First-principles data

HSE06 on r2SCAN geometries run on amorphous In-Zn-O with In:Zn = 1:5, O atom (bonded to 4 Zn; 3.30 Å from the defect) at interstitial H (charge +1; as a hydroxyl; nearest metals Zn at 2.3 Å, Zn at 2.4 Å, Zn at 2.6 Å, Zn at 2.7 Å and Zn at 2.8 Å) (remark: such values missed their lab check; a learned potential made the glass; includes a lasting rearrangement of the glass) finished: ¹⁷O quadrupole coupling C_Q (eQV_zz/h) = -2.24 MHz
r²SCAN run on amorphous In-Zn-O with In:Zn = 1:3, O atom (bonded to 1 In and 3 Zn at 1.96 to 2.41 Å), non-defective cell, melt-quench realization 6 (remark: such values missed their lab check; a learned potential made the glass) finished: ¹⁷O quadrupole coupling C_Q (eQV_zz/h) = -3.82 MHz, ηQ = 0.88
LAK on r2SCAN geometries run on amorphous mixed oxide of indium, gallium and zinc in the atomic proportions 1:3:6, O atom (bonded to 4 Zn; 3.86 Å from the defect) at an O vacancy holding one H (charge -1; as H on metal; the missing O was bonded to 1 Ga and 3 Zn; nearest metals Zn at 1.5 Å, Ga at 1.7 Å, Zn at 2.0 Å, Zn at 2.3 Å and Ga at 3.4 Å) (remark: such values missed their lab check; a learned potential made the glass; metals trap two of the electrons, and in HSE06 such forms are almost never as stable as charge +1) finished: ¹⁷O quadrupole coupling C_Q (eQV_zz/h) = 4.08 MHz
r²SCAN run on amorphous In-Ga-O with In:Ga = 2:1, O atom (bonded to 3 In and 1 Ga; to 2 In and 1 Ga without the defect; 2.68 Å from the defect) at interstitial H (charge -1; as H on metal; nearest metals In at 1.7 Å, Ga at 2.6 Å, In at 2.8 Å, In at 3.0 Å and In at 3.4 Å) (remark: such values missed their lab check; a learned potential made the glass; usually not the lowest form at this charge; includes a lasting rearrangement of the glass) finished: ¹⁷O quadrupole coupling C_Q (eQV_zz/h) = 3.91 MHz, ηQ = 0.48
LAK on r2SCAN geometries run on amorphous Ga-Zn-O with Ga:Zn = 1:1, O atom (bonded to 1 Ga and 2 Zn; 2.89 Å from the defect) at interstitial H (charge +1; as a hydroxyl; nearest metals Zn at 2.4 Å, Zn at 2.4 Å, Zn at 2.6 Å, Ga at 2.7 Å and Zn at 2.7 Å) (remark: such values missed their lab check; a learned potential made the glass; includes a lasting rearrangement of the glass) finished: ¹⁷O quadrupole coupling C_Q (eQV_zz/h) = 4.87 MHz
HSE06 on r2SCAN geometries run on amorphous mixed oxide of indium, gallium and zinc in the atomic proportions 10:1:1, O atom (bonded to 3 In at 2.01 to 2.07 Å), non-defective cell, melt-quench realization 7 (remark: such values missed their lab check; a learned potential made the glass) finished: ¹⁷O quadrupole coupling C_Q (eQV_zz/h) = 5.82 MHz
LAK on r2SCAN geometries run on amorphous In-Ga oxide (In:Ga = 1:5), O atom (bonded to 1 In and 2 Ga; 3.53 Å from the defect) at an O vacancy (charge 0; the missing O was bonded to 1 In and 2 Ga; nearest metals Ga at 1.5 Å, In at 1.8 Å, Ga at 2.3 Å, Ga at 3.2 Å and Ga at 3.4 Å) (remark: such values missed their lab check; a learned potential made the glass) finished: ¹⁷O quadrupole coupling C_Q (eQV_zz/h) = 5.27 MHz
HSE06 on r2SCAN geometries run on amorphous In-Ga oxide (In:Ga = 1:1), O atom (bonded to 1 In and 2 Ga; 3.01 Å from the defect) at an O vacancy (charge 0; the missing O was bonded to 3 Ga; nearest metals Ga at 1.5 Å, Ga at 1.6 Å, Ga at 2.4 Å, In at 3.4 Å and Ga at 3.4 Å) (remark: such values missed their lab check; a learned potential made the glass) finished: ¹⁷O quadrupole coupling C_Q (eQV_zz/h) = 5.72 MHz
r²SCAN run on amorphous Ga-Zn-O with Ga:Zn = 5:1, O atom (bonded to 3 Ga and 1 Zn; 2.73 Å from the defect) at interstitial H (charge -1; as H on metal; nearest metals Ga at 1.7 Å, Ga at 1.9 Å, Ga at 2.7 Å, Ga at 3.3 Å and Ga at 3.4 Å) (remark: such values missed their lab check; a learned potential made the glass; usually not the lowest form at this charge) finished: ¹⁷O quadrupole coupling C_Q (eQV_zz/h) = 3.44 MHz, ηQ = 0.45
r²SCAN run on amorphous mixed oxide of indium, gallium and zinc in the atomic proportions 3:2:1, O atom (bonded to 3 In and 1 Zn at 1.95 to 2.22 Å), non-defective cell, melt-quench realization 8 (remark: such values missed their lab check; a learned potential made the glass) finished: ¹⁷O quadrupole coupling C_Q (eQV_zz/h) = 2.14 MHz, ηQ = 0.27
LAK on r2SCAN geometries run on amorphous mixed oxide of indium, gallium and zinc in the atomic proportions 1:4:1, O atom (bonded to 1 In, 1 Ga and 1 Zn; 3.82 Å from the defect) at interstitial H (charge +1; as a hydroxyl; nearest metals Ga at 2.4 Å, In at 2.7 Å, Ga at 3.0 Å, Zn at 3.1 Å and Ga at 3.4 Å) (remark: such values missed their lab check; a learned potential made the glass) finished: ¹⁷O quadrupole coupling C_Q (eQV_zz/h) = 4.40 MHz
LAK on r2SCAN geometries run on amorphous Ga-Zn oxide (Ga:Zn = 1:2), O atom (bonded to 1 Ga and 2 Zn; 2.85 Å from the defect) at an O vacancy holding one H (charge -1; as H on metal; the missing O was bonded to 4 Zn; nearest metals Zn at 1.8 Å, Zn at 1.8 Å, Zn at 2.0 Å, Zn at 2.2 Å and Ga at 3.1 Å) (remark: such values missed their lab check; a learned potential made the glass; it may ionize in a larger cell; metals trap two of the electrons, and in HSE06 such forms are almost never as stable as charge +1) finished: ¹⁷O quadrupole coupling C_Q (eQV_zz/h) = 4.76 MHz
HSE06 on r2SCAN geometries run on amorphous mixed oxide of indium, gallium and zinc in the atomic proportions 4:1:1, O atom (bonded to 2 In and 1 Ga at 1.85 to 2.17 Å), non-defective cell, melt-quench realization 7 (remark: such values missed their lab check; a learned potential made the glass) finished: ¹⁷O quadrupole coupling C_Q (eQV_zz/h) = 5.48 MHz
HSE06 on r2SCAN geometries run on amorphous In-Zn-O with In:Zn = 1:1, O atom (bonded to 3 In and 1 Zn; 3.42 Å from the defect) at an O vacancy with one H 4.6 Å away (charge -1; as H on metal; the missing O was bonded to 3 In and 1 Zn; the metals nearest to the vacant site are In at 1.7 Å, In at 2.3 Å, In at 2.5 Å, In at 2.5 Å and Zn at 3.5 Å) (remark: such values missed their lab check; a learned potential made the glass; it may ionize in a larger cell; metals trap two of the electrons, and in HSE06 such forms are almost never as stable as charge +1) finished: ¹⁷O quadrupole coupling C_Q (eQV_zz/h) = -1.47 MHz
LAK on r2SCAN geometries run on amorphous mixed oxide of indium, gallium and zinc in the atomic proportions 1:2:1, O atom (bonded to 1 In, 1 Ga and 1 Zn; 3.91 Å from the defect) at interstitial H (charge -1; as H on metal; nearest metals In at 1.7 Å, Ga at 1.8 Å, Ga at 2.5 Å, Zn at 3.1 Å and Ga at 3.4 Å) (remark: such values missed their lab check; a learned potential made the glass; usually not the lowest form at this charge; includes a lasting rearrangement of the glass) finished: ¹⁷O quadrupole coupling C_Q (eQV_zz/h) = 5.60 MHz
HSE06 on r2SCAN geometries run on amorphous Ga-Zn oxide (Ga:Zn = 2:1), O atom (bonded to 3 Ga; 3.33 Å from the defect) at interstitial H (charge -1; as a hydroxyl; nearest metals Ga at 2.4 Å, Zn at 2.7 Å, Ga at 2.8 Å, Ga at 3.0 Å and Ga at 3.0 Å) (remark: such values missed their lab check; a learned potential made the glass; metals trap two of the electrons) finished: ¹⁷O quadrupole coupling C_Q (eQV_zz/h) = 5.06 MHz